When RhSb3Se4S4 (C2/m) is calculated with SevenNet-0 (machine-learned potential) (remark: doubtful: it includes the strain energy of another functional's geometry), the formation energy referenced to the R-3m phases of RhSb3S8 and RhSb3Se8 is 2.395 meV per atom.